According to GGA-PBEsol, trigonal CuF6LiSr (P312, No. 149) has an arithmetic mean of the Voigt and Reuss shear moduli of 26.40 GPa, a Young's modulus E in the Hill approximation of 69.05 GPa, a second-order elastic constant C11 of 91.28 GPa, a second-order elastic constant C12 of 40.61 GPa, a second-order elastic constant C13 of 46.09 GPa and a second-order elastic constant C33 of 91.06 GPa.